near-interfacial V_O defect with one S atom added, a-Al$_2$O$_3$ on a-InGaZnO$_4$, at a depth of 0.2 Å in amorphous InGaZnO$_4$ from interface 1 by r2SCAN (remark: one site in one model; a lower structure may be missing; the passivant doesn't stay bonded at the defect; includes a wider rearrangement of the stack; an unsure charge correction; its depth differs with its charge; not checked against measurements) -> binding energy of S relative to a free S atom (positive if bound), Fermi level at the VBM of amorphous InGaZnO$_4$ 7.13 eV, binding energy of S relative to a free S atom (positive if bound), Fermi level at midgap of amorphous InGaZnO$_4$ 4.11 eV
(Si2O)≡Si• + S near the interface of HfO$_2$/SiO$_2$ on Si(001), bottom interface Si(001)/SiO$_2$, no. 4, 0.5 Å on the Si side by r2SCAN (remark: one site in one model; the site was built around H, so may be tight; a lower structure may be missing; the passivant also bonds to other atoms; its rebonding leaves an atom further out short of a bond; not checked against measurements) -> binding energy with respect to atomic S (positive = exothermic binding), q = 0 → 0 4.15 eV, BE relative to gas-phase atomic S (E$_F$ − E$_V$ = 0 in Si, positive = favorable binding) 4.15 eV
an O vacancy with added S near the interface of amorphous SiO2 on amorphous InGaZnO4, 0.3 Å into the amorphous SiO2 from interface 1 by r2SCAN (remark: one site in one model; a nearby site is lower; a lower state of another sort isn't counted; not checked against measurements) -> binding energy of S relative to a free S atom (positive if bound), Fermi level at midgap of amorphous InGaZnO$_4$ 2.52 eV, S binding energy with E$_F$ at the conduction band edge of a-InGaZnO$_4$ (free-atom reference, positive = bound) 4.03 eV